Relaxed structures from a DFT study of these cases:
- a layer of atomic N on the Si-terminated tetragonal WSi2(112) surface; 9.7 N atoms/nm²
- subsurface interstitial N under the Si-terminated tetragonal WSi2(112) surface
- inward diffusion of N at the Si-terminated tetragonal WSi2(112) surface
- outward diffusion of N at the Si-terminated tetragonal WSi2(112) surface
- the transition state for diffusion of N into the Si-terminated tetragonal WSi2(112) surface

They can include metastable forms, forms that only their symmetry keeps from distorting, and reference structures, such as a clean host or a free molecule. Many lattices were held, and may come from another functional. Learned potentials proposed many of the starting structures, and made any amorphous part.

A slab (8 N, 48 Si and 20 W atoms), relaxed in rev-vdW-DF2 with the first 20 atoms held:
76
Lattice="9.1245 0 0 -4.5622 9.0855 0 0 0 24" pbc="T T F"
Si 2.281 3.577 5.5
Si 6.843 3.577 5.5
Si -2.281 8.12 5.5
Si 2.281 8.12 5.5
Si 0 2.423 6.17
Si 4.562 2.423 6.17
Si 0 6.966 6.17
Si 4.562 6.966 6.17
W 2.281 1.302 6.821
W 6.843 1.302 6.821
W -2.281 5.844 6.821
W 2.281 5.844 6.821
Si 0 0.18 7.473
Si 4.562 0.18 7.473
Si 0 4.723 7.473
Si 4.562 4.723 7.473
Si 2.281 3.569 8.143
Si 6.843 3.569 8.143
Si -2.281 8.111 8.143
Si 2.281 8.111 8.143
W -0.001 2.432 8.792
W 4.569 2.431 8.817
W -0.006 6.986 8.806
W 4.564 6.985 8.809
Si 2.284 1.297 9.424
Si 6.845 1.295 9.419
Si -2.28 5.848 9.417
Si 2.277 5.84 9.42
Si 4.565 0.148 10.142
Si 0.004 0.153 10.125
Si 0.004 4.71 10.118
Si 4.564 4.695 10.097
W 2.291 3.558 10.758
W 6.844 3.56 10.75
W -2.269 8.135 10.814
W 2.268 8.107 10.775
Si 0.022 2.435 11.365
Si 4.556 2.428 11.434
Si 0.004 6.982 11.426
Si 4.554 6.974 11.421
Si 2.33 1.305 12.14
Si 6.841 1.286 12.094
Si 2.274 5.818 12.12
Si -2.301 5.858 12.078
W -0.03 0.159 12.706
W 0.004 4.713 12.667
W 4.556 4.678 12.665
W 4.632 0.105 12.897
Si 6.853 3.587 13.328
Si 2.315 8.057 13.355
Si 2.294 3.641 13.501
Si -2.348 8.18 13.586
Si 0.158 2.406 13.837
Si -0.211 6.797 14.022
Si 4.496 6.886 14.018
Si 4.782 2.337 14.072
W 2.428 1.401 14.733
W 7.158 1.362 14.719
W -2.526 5.734 14.652
W 2.295 5.859 14.82
Si 4.357 4.513 15.377
N 4.073 2.764 15.602
Si 0.333 8.72 15.645
Si -1.657 3.606 15.77
N 0.514 6.904 15.75
Si 0.176 1.131 15.998
N 6.555 -0.001 16.168
N 3.347 0.05 16.294
Si 1.332 3.932 16.329
Si 3.225 7.807 16.293
Si -2.603 8.111 16.284
Si -0.772 5.912 16.39
N 1.389 2.244 16.508
N -4.302 8.569 16.653
N -0.33 4.303 16.808
N -2.258 6.549 16.848

A slab (8 N, 48 Si and 20 W atoms), relaxed in rev-vdW-DF2 with the first 20 atoms held:
76
Lattice="9.1245 0 0 -4.5622 9.0855 0 0 0 24" pbc="T T F"
Si 2.281 3.577 5.5
Si 6.843 3.577 5.5
Si -2.281 8.12 5.5
Si 2.281 8.12 5.5
Si 0 2.423 6.17
Si 4.562 2.423 6.17
Si 0 6.966 6.17
Si 4.562 6.966 6.17
W 2.281 1.302 6.821
W 6.843 1.302 6.821
W -2.281 5.844 6.821
W 2.281 5.844 6.821
Si 0 0.18 7.473
Si 4.562 0.18 7.473
Si 0 4.723 7.473
Si 4.562 4.723 7.473
Si 2.281 3.569 8.143
Si 6.843 3.569 8.143
Si -2.281 8.111 8.143
Si 2.281 8.111 8.143
W 0.001 2.423 8.791
W 4.559 2.429 8.835
W -0.01 6.988 8.818
W 4.572 6.992 8.837
Si 2.284 1.296 9.427
Si 6.845 1.294 9.416
Si -2.28 5.843 9.411
Si 2.275 5.846 9.424
Si 0.017 0.141 10.133
Si 4.581 0.18 10.135
Si -0.021 4.669 10.08
Si 4.543 4.692 10.101
W 6.838 3.566 10.734
W 2.274 3.561 10.776
W 2.247 8.114 10.79
W -2.245 8.126 10.861
Si 0.004 2.398 11.346
Si 0.063 6.844 11.355
Si 4.511 6.967 11.441
Si 4.552 2.485 11.471
Si 2.289 1.342 12.143
Si 6.864 1.347 12.106
Si -2.399 5.738 12.056
Si 2.228 5.83 12.146
W -0.02 4.624 12.62
W -0.037 0.149 12.688
W 4.478 4.706 12.72
N -0.813 7.764 12.682
W 4.68 0.418 12.939
Si 6.792 3.573 13.38
Si 2.272 8.146 13.385
Si 2.234 3.591 13.547
Si -2.53 8.071 13.634
Si 0.051 2.378 13.845
Si -0.421 6.546 14.018
Si 4.383 6.914 14.043
Si 4.617 2.49 14.398
W 2.299 1.218 14.701
W -2.647 5.754 14.679
W 7.034 1.439 14.758
W 2.186 5.88 14.805
Si 4.3 4.64 15.36
N 0.346 6.99 15.601
Si 0.23 8.827 15.614
Si -1.818 3.632 15.886
Si 0.03 1.159 16.048
N 6.398 0.047 16.265
Si 1.201 3.997 16.3
N 3.262 0.176 16.353
N 1.293 2.301 16.398
Si -0.887 5.977 16.394
Si 3.058 7.875 16.364
Si -2.746 8.258 16.358
N -2.357 6.669 16.804
N 4.661 8.615 16.774
N -0.432 4.378 16.852

A slab (8 N, 48 Si and 20 W atoms), relaxed in rev-vdW-DF2 with the first 20 atoms held:
76
Lattice="9.1245 0 0 -4.5622 9.0855 0 0 0 24" pbc="T T F"
Si 2.281 3.577 5.5
Si 6.843 3.577 5.5
Si -2.281 8.12 5.5
Si 2.281 8.12 5.5
Si 0 2.423 6.17
Si 4.562 2.423 6.17
Si 0 6.966 6.17
Si 4.562 6.966 6.17
W 2.281 1.302 6.821
W 6.843 1.302 6.821
W -2.281 5.844 6.821
W 2.281 5.844 6.821
Si 0 0.18 7.473
Si 4.562 0.18 7.473
Si 0 4.723 7.473
Si 4.562 4.723 7.473
Si 2.281 3.569 8.143
Si 6.843 3.569 8.143
Si -2.281 8.111 8.143
Si 2.281 8.111 8.143
W 0.001 2.433 8.784
W 4.567 2.424 8.83
W 0.004 6.992 8.795
W 4.553 6.985 8.811
Si 2.286 1.296 9.416
Si 6.843 1.293 9.429
Si -2.277 5.845 9.41
Si 2.274 5.853 9.439
Si -0.009 0.145 10.11
Si 0.013 4.712 10.093
Si 4.565 4.691 10.104
Si 4.563 0.133 10.173
W 6.858 3.568 10.747
W 2.31 3.562 10.766
W -2.296 8.115 10.751
W 2.257 8.113 10.819
Si 0.046 2.399 11.34
Si 4.553 6.958 11.423
Si 4.586 2.467 11.456
Si -0.052 6.985 11.528
Si 2.356 1.278 12.09
Si 6.925 1.336 12.119
Si -2.29 5.826 12.074
Si 2.244 5.828 12.156
W 0.014 4.578 12.613
W 0.026 0.144 12.682
W 4.563 4.704 12.728
W 4.731 0.35 12.982
N -0.344 7.577 13.306
Si 6.852 3.564 13.37
Si 2.407 8.109 13.43
Si 2.341 3.559 13.51
Si -2.232 8.061 13.461
Si 0.135 2.362 13.822
Si 4.555 6.914 14.024
Si -0.104 6.261 14.336
Si 4.676 2.452 14.373
W 2.38 1.243 14.626
W -2.509 5.747 14.727
W 7.101 1.383 14.767
W 2.354 5.834 14.885
Si 4.474 4.594 15.359
Si 0.356 8.738 15.703
Si -1.703 3.569 15.865
N 0.533 6.894 15.903
Si 0.106 1.126 16.027
N 3.294 0.05 16.238
N 6.525 0.017 16.337
Si 1.329 3.912 16.32
Si 3.191 7.829 16.333
Si -2.625 8.03 16.272
N 1.42 2.21 16.368
Si -0.768 5.898 16.599
N -4.295 8.561 16.635
N -0.322 4.26 16.885
N -2.263 6.533 16.989

A slab (8 N, 48 Si and 20 W atoms), relaxed in rev-vdW-DF2 with the first 20 atoms held:
76
Lattice="9.1245 0 0 -4.5622 9.0855 0 0 0 24" pbc="T T F"
Si 2.281 3.577 5.5
Si 6.843 3.577 5.5
Si -2.281 8.12 5.5
Si 2.281 8.12 5.5
Si 0 2.423 6.17
Si 4.562 2.423 6.17
Si 0 6.966 6.17
Si 4.562 6.966 6.17
W 2.281 1.302 6.821
W 6.843 1.302 6.821
W -2.281 5.844 6.821
W 2.281 5.844 6.821
Si 0 0.18 7.473
Si 4.562 0.18 7.473
Si 0 4.723 7.473
Si 4.562 4.723 7.473
Si 2.281 3.569 8.143
Si 6.843 3.569 8.143
Si -2.281 8.111 8.143
Si 2.281 8.111 8.143
W -0.011 2.438 8.79
W 4.574 2.436 8.823
W 0.007 6.973 8.836
W 4.55 6.971 8.824
Si 2.282 1.304 9.414
Si 6.844 1.288 9.429
Si -2.266 5.827 9.415
Si 2.286 5.838 9.443
Si -0.011 0.166 10.116
Si 4.569 0.174 10.081
Si 0.014 4.68 10.123
Si 4.577 4.673 10.121
W -2.365 8.14 10.655
W 6.866 3.522 10.766
W 2.316 3.559 10.78
W 2.277 8.104 10.833
Si 0.049 2.424 11.374
Si 0.094 6.892 11.448
Si 4.575 6.953 11.443
Si 4.592 2.391 11.506
Si 2.369 1.309 12.093
Si 6.904 1.286 12.149
Si -2.316 5.755 12.05
Si 2.329 5.795 12.194
N -1.047 7.996 12.238
W 0.06 0.131 12.716
W 0.037 4.708 12.698
W 4.588 4.655 12.74
W 4.83 0.201 13.169
Si 6.896 3.562 13.364
Si 2.423 8.038 13.438
Si 2.359 3.566 13.554
Si -2.257 8.074 13.602
Si 0.189 2.372 13.848
Si 4.598 6.861 14.042
Si -0.01 6.751 14.18
Si 4.711 2.434 14.339
W 2.43 1.234 14.676
W -2.38 5.778 14.657
W 7.18 1.367 14.792
W 2.428 5.803 14.921
Si 4.588 4.584 15.373
Si 0.4 8.695 15.718
Si -1.587 3.594 15.795
N 0.64 6.856 15.932
Si 0.161 1.118 16.081
N 3.358 0.066 16.321
Si 1.401 3.887 16.338
N 2.039 9.08 16.301
N 1.488 2.184 16.419
Si 3.262 7.797 16.358
Si -2.549 8.055 16.385
Si -0.669 5.865 16.491
N -4.233 8.552 16.7
N -0.255 4.24 16.865
N -2.156 6.507 16.929

A slab (8 N, 48 Si and 20 W atoms), relaxed in rev-vdW-DF2 with the first 20 atoms held:
76
Lattice="9.1245 0 0 -4.5622 9.0855 0 0 0 24" pbc="T T F"
Si 2.281 3.577 5.5
Si 6.843 3.577 5.5
Si -2.281 8.12 5.5
Si 2.281 8.12 5.5
Si 0 2.423 6.17
Si 4.562 2.423 6.17
Si 0 6.966 6.17
Si 4.562 6.966 6.17
W 2.281 1.302 6.821
W 6.843 1.302 6.821
W -2.281 5.844 6.821
W 2.281 5.844 6.821
Si 0 0.18 7.473
Si 4.562 0.18 7.473
Si 0 4.723 7.473
Si 4.562 4.723 7.473
Si 2.281 3.569 8.143
Si 6.843 3.569 8.143
Si -2.281 8.111 8.143
Si 2.281 8.111 8.143
W -0.003 2.433 8.8
W 4.572 2.442 8.797
W 0 6.986 8.812
W 4.556 6.98 8.824
Si 2.282 1.307 9.409
Si 6.844 1.291 9.43
Si -2.279 5.84 9.417
Si 2.276 5.843 9.441
Si -0.007 0.148 10.143
Si 4.572 0.162 10.081
Si 0.009 4.714 10.117
Si 4.564 4.682 10.114
W 2.279 3.569 10.777
W 6.861 3.56 10.766
W -2.295 8.121 10.775
W 2.293 8.09 10.823
Si 0.003 2.422 11.37
Si 4.565 2.444 11.443
Si -0.01 6.984 11.434
Si 4.569 6.951 11.439
Si 2.282 1.322 12.082
Si 6.825 1.264 12.139
Si -2.261 5.842 12.082
Si 2.298 5.794 12.175
W 4.477 0.216 12.606
W -0.02 0.14 12.743
W 0.037 4.704 12.68
W 4.607 4.666 12.732
Si 6.894 3.549 13.35
Si 2.392 7.957 13.439
Si 2.376 3.553 13.538
Si -2.309 8.12 13.477
Si 0.17 2.385 13.847
Si 4.601 6.839 14.079
Si 4.73 2.315 14.249
N 0.725 8.183 14.157
Si -0.024 6.535 14.295
W 2.442 1.237 14.672
W -2.364 5.758 14.684
W 7.2 1.369 14.802
W 2.467 5.708 14.974
Si 4.596 4.477 15.341
Si -1.622 3.552 15.809
Si 0.542 8.458 15.909
Si 0.211 1.072 16.036
N 0.67 6.684 16.135
N -1.08 9.05 16.167
Si -2.482 7.988 16.26
N 2.166 9.001 16.271
N 1.534 2.117 16.449
Si 1.404 3.815 16.421
Si 3.383 7.69 16.404
Si -0.697 5.758 16.612
N -4.156 8.509 16.647
N -0.291 4.118 16.915
N -2.164 6.48 16.968

A slab (8 N, 48 Si and 20 W atoms), relaxed in rev-vdW-DF2 with the first 20 atoms held:
76
Lattice="9.1245 0 0 -4.5622 9.0855 0 0 0 24" pbc="T T F"
Si 2.281 3.577 5.5
Si 6.843 3.577 5.5
Si -2.281 8.12 5.5
Si 2.281 8.12 5.5
Si 0 2.423 6.17
Si 4.562 2.423 6.17
Si 0 6.966 6.17
Si 4.562 6.966 6.17
W 2.281 1.302 6.821
W 6.843 1.302 6.821
W -2.281 5.844 6.821
W 2.281 5.844 6.821
Si 0 0.18 7.473
Si 4.562 0.18 7.473
Si 0 4.723 7.473
Si 4.562 4.723 7.473
Si 2.281 3.569 8.143
Si 6.843 3.569 8.143
Si -2.281 8.111 8.143
Si 2.281 8.111 8.143
W -0.004 2.435 8.796
W 4.565 2.436 8.822
W 0.001 6.982 8.819
W 4.561 6.987 8.832
Si 2.298 1.289 9.406
Si 6.831 1.294 9.416
Si -2.288 5.845 9.406
Si 2.284 5.838 9.428
Si -0.025 0.162 10.11
Si 4.571 0.161 10.134
Si 0.01 4.71 10.116
Si 4.562 4.677 10.108
W 2.301 3.526 10.783
W 6.838 3.572 10.754
W -2.296 8.121 10.775
W 2.258 8.097 10.813
Si -0.041 2.454 11.348
Si 4.55 6.946 11.444
Si 0.03 6.962 11.421
Si 4.577 2.392 11.507
Si 2.12 1.335 12.032
Si 6.887 1.332 12.097
Si -2.288 5.841 12.058
Si 2.265 5.774 12.139
W -0.079 0.159 12.666
W 0.001 4.688 12.677
W 4.541 4.66 12.711
N -1.607 8.969 12.795
W 4.901 0.12 13.021
Si 6.823 3.567 13.347
Si 2.405 7.978 13.425
Si 2.319 3.554 13.552
Si -2.732 8.007 13.747
Si 0.092 2.396 13.838
Si -0.129 6.786 14.054
Si 4.432 6.753 14.079
Si 4.642 2.397 14.33
W 2.31 1.196 14.594
W -2.449 5.753 14.622
W 7.108 1.369 14.777
W 2.34 5.772 14.902
Si 4.525 4.539 15.373
Si 0.42 8.681 15.641
Si -1.64 3.599 15.781
N 0.579 6.851 15.804
Si 0.135 1.098 16.055
N 3.406 0.093 16.205
N 2.049 9.028 16.232
Si 1.338 3.896 16.335
Si -2.573 8.158 16.279
N 1.437 2.199 16.38
Si -0.729 5.887 16.413
Si 3.253 7.746 16.435
N -4.288 8.545 16.733
N -0.319 4.268 16.848
N -2.2 6.587 16.813

A slab (8 N, 48 Si and 20 W atoms), relaxed in rev-vdW-DF2 with the first 20 atoms held:
76
Lattice="9.1245 0 0 -4.5622 9.0855 0 0 0 24" pbc="T T F"
Si 2.281 3.577 5.5
Si 6.843 3.577 5.5
Si -2.281 8.12 5.5
Si 2.281 8.12 5.5
Si 0 2.423 6.17
Si 4.562 2.423 6.17
Si 0 6.966 6.17
Si 4.562 6.966 6.17
W 2.281 1.302 6.821
W 6.843 1.302 6.821
W -2.281 5.844 6.821
W 2.281 5.844 6.821
Si 0 0.18 7.473
Si 4.562 0.18 7.473
Si 0 4.723 7.473
Si 4.562 4.723 7.473
Si 2.281 3.569 8.143
Si 6.843 3.569 8.143
Si -2.281 8.111 8.143
Si 2.281 8.111 8.143
W 0.004 2.439 8.794
W 4.562 2.44 8.813
W 0.002 6.976 8.794
W 4.558 6.98 8.815
Si 2.293 1.3 9.401
Si 6.847 1.298 9.42
Si -2.285 5.839 9.405
Si 2.278 5.837 9.437
Si 0.01 0.165 10.125
Si 4.576 0.151 10.081
Si 0.008 4.697 10.119
Si 4.549 4.691 10.127
W 2.287 3.54 10.828
W 6.835 3.584 10.761
W -2.282 8.122 10.772
W 2.309 8.102 10.777
Si -0.028 2.456 11.375
Si 0 6.939 11.37
Si 4.544 6.968 11.431
Si 4.594 2.442 11.463
Si 2.228 1.302 12.04
Si 6.856 1.336 12.142
Si -2.314 5.857 12.051
Si 2.251 5.841 12.167
W 4.748 0.026 12.624
W -0.021 0.194 12.699
W -0.048 4.732 12.687
W 4.507 4.682 12.754
Si 6.767 3.593 13.398
Si -2.484 8.14 13.539
Si 2.351 8.141 13.487
N 3.325 0.727 13.603
Si 2.198 3.673 13.603
Si -0.062 2.445 13.837
Si -0.157 6.882 13.994
Si 4.466 6.909 14.024
W -2.492 5.846 14.608
Si 4.547 2.611 14.7
W 2.101 1.408 14.84
W 6.927 1.407 14.803
W 2.286 5.938 14.888
Si 4.458 4.817 15.453
N 0.496 7.046 15.742
Si -1.819 3.669 15.871
Si 0.381 8.856 15.951
Si -0.075 1.202 16.164
N 3.308 0.209 16.304
Si -2.693 8.262 16.278
Si 1.221 4.018 16.391
Si -0.794 6.029 16.354
Si 3.129 7.871 16.407
N 6.501 0.057 16.605
N 1.217 2.317 16.577
N -0.431 4.421 16.836
N -2.267 6.701 16.782
N 4.718 8.618 16.764
